First-principles data

When the band of the C-N stretch of N bonded to C and Mo (mixed with the Mo-N stretch of N bonded to C and Mo; the higher in wavenumber of 2 such; one mode per cell) at the reacting site after the step O-H* + Mo(NtBu)2(NMe2)2 → O-Mo(NtBu)2(NMe2)* + HNMe2 on α-cristobalite SiO2(101) with 4.9 single silanols per nm² (1.6 nm² cell) is calculated with r2SCAN+rVV10 (remark: the product may have lower forms), the bond length averaged over the stretching bonds is 1.444 Å, the Cartesian interatomic force constant along the bond is 15.0 eV/Å² and the assigned motion's contribution to the vibrational band is 48 %.

We ran r2SCAN on the 10 O atoms (those within 4 Å of the defect) at interstitial H (charge -1; as H on metal; nearest metals Ga at 1.6 Å, In at 2.0 Å, In at 3.3 Å, Ga at 3.4 Å and Ga at 3.5 Å) in amorphous InGaO_x (In/Ga = 1/5) (remark: not checked against measurements; a learned potential made the glass; usually not the lowest form at this charge; without the cell's charged background, about 0.2 eV higher per unit of positive charge) and found that its average initial-state O 1s core-level binding energy shift relative to the same atoms in the defect-free structure is -0.07 eV.

When gaseous SnH2 (name: tin dihydride) is calculated with binary-encounter-Bethe (BEB) theory on G0W0 levels//ωB97X-D3(BJ) (remark: not checked against measurements), the electron impact energy at maximum σ_ion is 47 eV.

We ran PBEsol + harmonic transition-state theory on rescaled r2SCAN geometries and vibrations on diffusion of interstitial P in NZr (space group Fm-3m) (P_N at rest (N ejected), p(P2) = 1 bar, infinite dilution, compound formation suppressed) (remark: not checked against measurements; the small cell strains the saddle, raising its energy) and found that its log10 permeability in atoms/(m·s) at 100 °C is -83.8, its log10 permeability in atoms/(m·s) at 400 °C is -38.5 and its log10 permeability in atoms/(m·s) at 800 °C is -17.4.

When a Mg monomer on Pt(100) is calculated with transition-state theory on r2SCAN+rVV10 (remark: this method missed its lab check on barriers; the prefactor is assumed, and may be tenfold off), the per-path rate constant for adatom exchange with a surface atom at 25 °C is 3.5e-05 s⁻¹, the per-path rate constant for adatom exchange with a surface atom at 100 °C is 0.10 s⁻¹, the per-path rate constant for adatom exchange with a surface atom at 250 °C is 870 s⁻¹ and the per-path rate constant for adatom exchange with a surface atom at 400 °C is 130000 s⁻¹.

We ran HSE06 on r2SCAN geometries on a Zn atom (bonded to 4 O; 2.66 Å from the defect) at interstitial H (charge +1; as a hydroxyl; nearest metals Zn at 2.2 Å, Zn at 2.3 Å, Zn at 2.5 Å, Zn at 2.7 Å and Zn at 2.7 Å) in amorphous InZnO_x (In/Zn = 1/3) (remark: such values missed their lab check; a learned potential made the glass) and found that its electric quadrupole interaction constant C_Q(⁶⁷Zn) is 21.7 MHz.

We ran HSE06 on Cr on Ti's site in rutile TiO2 (space group P42/mnm) (charge 0, spin 1, about C2 symmetry, nucleus: Ti with 6 O at 1.85 to 2.09 Å, 3.55 Å from the atom with the most spin, mean of 2 alike) and found that its ∫(ρ↑ − ρ↓) dV over the atom's Voronoi cell is 0.009 electrons, its atomic s spin population ρ_s (PAW sphere) is 0.001 electrons, its local p-channel spin population (PAW-sphere projection) is 0.001 electrons and its integrated d spin density inside the atomic PAW sphere is 0.008 electrons.

When a Ga atom (neighbours O at 1.90, 1.90, 1.95, 1.95 and 1.96 Å; nearest metal Ga at 2.97 Å; 3.22 Å from the defect) at interstitial H (charge +1; as a hydroxyl; nearest metals Ga at 2.5 Å, Ga at 2.5 Å, Ga at 2.7 Å, Ga at 2.9 Å and Ga at 3.1 Å) in amorphous Ga2O3 is calculated with r2SCAN ΔSCF (remark: not checked against measurements; a learned potential made the glass; without the cell's charged background, about 0.2 eV higher per unit of positive charge), the XPS chemical shift ΔE_b of the Ga 2p level relative to its mean in the defect-free film is 0.21 eV.

We ran rev-vdW-DF2 on r2SCAN+rVV10 geometries on the reaction Zn-O + H2 → Zn-H + H-O of one molecule with one Zn-O bond in amorphous-phase ZnSnO3 (one typical site: 1.99 Å bond, attacked Zn with 4 O neighbors, leaving O with 4 Zn neighbors, angles to the bond 90°, 109° and 113°) (remark: barely checked against measurements; a learned potential made the glass; other bonds change too; probably about 0.2 eV too low, to judge by coupled cluster on molecules; the search is unsure in glasses with a metal; reducing the cations instead may be far more favourable; a higher saddle may lie on the way) and found that its TS energy (relative to the isolated molecule and bare glass) is 1.76 eV.

We ran transition-state theory on RPBE//r2SCAN+rVV10 on the reaction Al-N-H* + AlMe3 → Al-N-AlMe2* + CH4 (next cycle's ligand exchange; following N-H* + AlMe3 → N-AlMe2* + CH4 and then N-AlMe2* + NH3 → N-AlMe(NH2)* + CH4 and then N-AlMe(NH2)* + NH3 → N-Al(NH2)2* + CH4; the grafted Al is bonded to one N and two NH2 of the surface) on NH2/NH-terminated β-Si3N4(0001) (6.0 and 6.0 nm⁻², respectively) (cell area 1.50 nm²) (remark: r2SCAN+rVV10 missed its lab check on barriers; other bonds change too) and found that its log10 of the pseudo-first-order rate constant (s⁻¹) for reaction of a free site with the gas at 1 Torr and 400 °C is -4.6, its base-10 logarithm of the forward reaction rate constant (s⁻¹) from the adsorbed complex at 100 °C is -4.9, its base-10 logarithm of the forward reaction rate constant (s⁻¹) from the adsorbed complex at 200 °C is -1.2, its base-10 logarithm of the forward reaction rate constant (s⁻¹) from the adsorbed complex at 300 °C is 1.2 and its base-10 logarithm of the forward reaction rate constant (s⁻¹) from the adsorbed complex at 400 °C is 2.9.

When a T-phase (P4mm) PbZr0.5Ti0.5O3 (001) layer between two grounded Rh (001) contacts (16 cation planes thick, ending in (Zr,Ti)O2 below and PbO above, ordered alloy, fcc Rh strained to fit the film, single domain, polarized away from the top interface) is calculated with PBEsol on r2SCAN+rVV10 geometries (remark: the same calculation in HSE06 missed its lab check; the electrode is strained by up to 6.0%; an interface reacted), the electron Schottky barrier height with polarization pointing away from the interface is 1.02 eV, the Φ_n (P pointing toward the interface) is 0.59 eV, the hole injection barrier at the electrode from which the polarization points away is 1.37 eV and the Φ_p (P pointing toward the interface) is 1.80 eV.

When the recoil ejection of AlCl from the surface of initially bare α-Al2O3(0001), then modified (O replaced by 2 Cl: 2.9 per nm²) (kick along the outward normal to the group fragment of 1 Al and 1 Cl as a whole with ligands that it shared with its neighbours, which has 3 Al-O and 1 Cl-Al bonds to the surface and whose Al lies 2.31 Å below the highest atom, 1.37 nm² cell at 0 K) is calculated with r2SCAN, the pre-recoil average Bader net charge of the oxygen atoms bonded to it is -1.66 e.

We ran r2SCAN on the v_Zn–S_O center in OZn (charge -2, Cs symmetry, local vibrational mode: the 2nd highest of 4 found about its light atoms, in a phonon gap) (remark: its lab check passed, but had no case like this) and found that its harmonic wavenumber is 343 1/cm and its harmonic vibrational wavenumber after ³²S → ³⁴S isotopic substitution at the S atom of the defect is 337 1/cm.

When the reaction Zr(CH3O)(MeCp)2(CH3)* → Zr(CH3O)(MeCp)2(CH2)* + H* on Si-terminated ZrSi2(021) (axes c < a < b) is calculated with harmonic transition-state theory on r2SCAN+rVV10//rev-vdW-DF2 (remark: the same calculation in rev-vdW-DF2 missed its lab check on barriers), the log10 k_fwd (s⁻¹) at 200 °C is 5.4, the log10 k_fwd (s⁻¹) at 300 °C is 6.8, the log10 k_fwd (s⁻¹) at 400 °C is 7.7, the log₁₀(k_−1/s⁻¹), reverse step, per site with θ = 1 for each reacting adsorbate, T = 300 °C is -1.5 and the log10 of the probability of reaction per surface impingement from the gas at 300 °C is 0.0.

When the v_Al–Ge_Al center in AlN (charge -1, spin 1/2, about Cs symmetry, nucleus: Ge with 4 N at 1.79 to 1.91 Å, part of the defect, 4.9 Å from the atom with the most spin) is calculated with DD-PBE0 on HSE06 geometries (remark: the isotropic part lacks core polarization), the ⁷³Ge Fermi contact hyperfine interaction is -0.04 MHz and the b(⁷³Ge) (hyperfine tensor with A∥ = a + 2b) is -0.06 MHz.

We ran TASK on O interstitial near the amorphous HfO2/amorphous InGaZnO4 interface (in a-HfO2, 0.0 Å from interface 1, bonded to 2 O when q = +2 and to 1 Ga + 1 Hf + 1 Zn when q = -2) (remark: one site in one model; the glass itself may hold the carrier; includes a wider rearrangement of the stack; the defect moves or rebonds away from this site; not converged with the cell's size; its depth differs with its charge; the same calculation in HSE06 missed its lab check) and found that its 0/-2 CTL referenced to the VBM of amorphous InGaZnO4 is 0.91 eV.

When antipolar orthorhombic (Pbca) ZrO2 with Ga on 12.5% of the cation sites and compensating vacancies on 3.12% of the O sites (clamped to the polar phase's (001) plane at -2% biaxial strain, in its own lowest orientation, one quasi-random Zr28Ga4O62 cell) is calculated with HSE06 on r2SCAN+rVV10 geometries (remark: not checked against measurements), the calculated band-gap energy (counting any defect levels) is 5.18 eV.

We ran PBEsol on monoclinic HfO2, space group P21/c, doped with beryllium (3.12% of cation sites) and containing 1.56% compensating oxygen vacancies (-2% biaxial strain relative to the polar phase's (111) plane, lowest-energy orientation for this phase, one Hf31BeO63 SQS cell) (remark: not checked against measurements; the monoclinic phase is strongly distorted) and found that its relative energy with respect to the ferroelectric Pca2_1 film is -18.1 meV per formula unit.

We ran r2SCAN+rVV10 on a free-standing (011) film of 10 cation layers cut from polar orthorhombic (Pca21) ZrO2 (polar axis c, bare) (remark: not checked against measurements; it may have no barrier to the lower form; only metastable) and found that its mean cation q_Bader (cation layer 1 from the +P face) is 2.57 e, its mean cation q_Bader (cation layer 2 from the +P face) is 2.65 e, its mean cation q_Bader (cation layer 3 from the +P face) is 2.68 e, its mean cation q_Bader (cation layer 4 from the +P face) is 2.68 e, its mean cation q_Bader (cation layer 5 from the +P face) is 2.68 e and its mean cation q_Bader (cation layer 6 from the +P face) is 2.68 e.

We ran r2SCAN on HSE06 geometries on the O_N–N_O center in sinoite (N2OSi2) (q = +1, S = 1/2, approximately C1 symmetry) and found that its net unpaired spin on all nitrogen atoms combined is 0.99 electrons, its net unpaired spin on all oxygen atoms combined is 0.01 electrons and its net unpaired spin on all silicon atoms combined is 0.00 electrons.

When the intermediate in the aqueous oxidation of the Si-Si bond of SiHF2-SiH3 (a cluster model of silicon) by H2SO5 (3 further explicit waters, etchant at 1 mol/L, its parts already together, multistep oxidation; at this point: adduct) is calculated with B3LYP-D4/C-PCM, the d(Si–Si) for the bond to the leaving group is 2.365 Å, the Si–O distance to the incoming group is 1.934 Å and the ∠(new bond, bond to LG) is 82 °.

We ran r2SCAN on an O atom (bonded to 2 In and 1 Ga; 3.73 Å from the defect) at interstitial H (charge +1; as a hydroxyl; nearest metals Ga at 2.5 Å, In at 2.6 Å, Ga at 2.7 Å, Ga at 2.8 Å and In at 3.2 Å) in amorphous InGaO_x (In/Ga = 1/2) (remark: not checked against measurements; a learned potential made the glass; without the cell's charged background, about 0.2 eV higher per unit of positive charge; with the core hole its sign may differ) and found that its initial-state O 1s core-level binding energy shift relative to the O average in the defect-free film is -0.06 eV and its initial-state ΔBE(O 1s) vs. the same atom without the defect is 0.25 eV.

When Bi on Mg's site in MgAl2O4 spinel (space group Fd-3m) (with the pure elements as reservoirs) is calculated with HSE06 (remark: not checked against measurements), the defect formation energy ΔH_D,q (q = -1, E_F = E_V) is 15.34 eV.

When a Li_In center in Al3InP4 (space group P-43m) (ordered structure, atoms exchanged with the bulk elements) is calculated with HSE06 (remark: not checked against measurements), the defect formation energy at mid-gap is 1.27 eV, the defect charge state q (E_F at midgap) is -2 e, the defect formation energy ΔH_D,q (q = 0, E_F = E_V) is 2.35 eV, the defect formation energy ΔH_D,q (q = -1, E_F = E_V) is 2.79 eV and the defect formation energy ΔH_D,q (q = -2, E_F = E_V) is 3.67 eV.

We ran ωB97X-D3(BJ) on the gas-phase oxidative addition Rh(EtCp) + SiHCl3 → RhH(SiCl3)(EtCp) (remark: an atom bridges the metal and another atom in the product) and found that its Rh Hirshfeld charge (product) is 0.18 e.

We ran HSE06 on diffusion of Ca-site Sn via Ca vacancies in CaF2 (space group Fm-3m) (path: the lowest for long-range travel, charge 0) (remark: a rival form or path lies close; not checked against measurements) and found that its ΔP_min, lowest principal value of the transition-state elastic dipole tensor less the orientational average of the ground-state one (P > 0 for expansion) is 1.7 eV, its second-largest eigenvalue of the migration dipole tensor P_sad − ⟨P_gs⟩, ground state averaged over its orientations, positive sign for dilation is 10.5 eV and its highest principal value of the activation elastic dipole tensor (saddle point minus orientation-averaged ground state, positive for expansion) is 17.0 eV.

We ran HSE06 on the Cl_N defect in an a-HfO2/a-SiO2 stack between TiN(001) electrodes with 1.7 surplus O/nm² (in the electrode's outer plane at interface 1 (with the amorphous HfO2), at a site bonded to 5 Ti, 8.6×10¹³ per cm²) (remark: one site in one model) and found that its q_B(Cl), the net Bader charge is -0.79 e.

When a free-standing Hf0.5Zr0.5O2 slab (parent phase: monoclinic P21/c, orientation: (110), cation layers: 8) (interleaved Hf and Zr planes, top and bottom surfaces each with 3 HF adsorbed per 38 Å² cell) is calculated with r2SCAN+rVV10 (remark: not checked against measurements; sensitive to the arrangement of H), the bond length averaged over cation layer 7 counting inward from the surface with the higher vacuum level E_vac is 2.128 Å and the bond length averaged over cation layer 8 counting inward from the surface with the higher vacuum level E_vac is 2.103 Å.

We ran RPBE//rev-vdW-DF2 on the reaction Ir(C2H4)2(Cp)* + O* → Ir(cyclo[CCHCHCHCH])(C2H4)2* + OH* on Ir(211) precovered with 7.7 O per nm² (1.82 nm² cell) (remark: the barrier may be too high, as the path starts above the reactants' lowest state; it binds differently on the clean surface; the clean surface's cell may differ in width) and found that its transition-state destabilisation relative to the clean surface, both energies referenced to the gas (positive = less stable) is 2.89 eV.

We ran LAK on r2SCAN geometries on 4H-SiC (P63mc) with Ti on 1.56% of the Si sites (7.6×10²⁰ cm⁻³) (periodic array of neutral dopants, site beside 4 C (quasi-cubic), at the undoped r2SCAN lattice, site symmetry 3m, no spin-orbit coupling) (remark: not checked against measurements; another form is close in energy, and other methods may prefer it) and found that its shift with doping of the lowest-lying state of the split conduction band minimum (CBM) is -0.119 eV, its unfolding weight of the lowest-energy CBM sublevel is 47 %, its dopant-induced shift of the second-lowest CBM sublevel is -0.015 eV, its spectral weight of the second-lowest level of the split conduction band edge is 30 %, its shift ΔE of the third-lowest CBM-derived level upon doping is 0.149 eV and its spectral weight of the third-lowest level into which the conduction band edge splits is 16 %.

We ran r2SCAN-D4/SMD//B3LYP-D4 on aqueous-phase silicon–oxygen bond scission by HF2⁻ in silicon oxynitride modeled as the Si(OH)3-OSi(NH2)3 cluster (associative pathway, 3 additional explicit waters, etchant concentration 1 mol/L) (remark: this method missed its lab check; the change with temperature is unreliable) and found that its base-10 logarithm of the per-bond Eyring rate in s⁻¹ at 80 °C and an etchant concentration of 1 mol L⁻¹ is 5.9.

When diffusion of interstitial N in AlNi3 (space group Pm-3m) (at the highest-energy saddle point for 3D diffusion, N coordinated by 3 Ni and 1 Al) is calculated with r2SCAN (remark: run without spin, though r2SCAN would give the crystal moments; rough, from a coarse k-mesh), the relaxation volume is 11.2 Å3.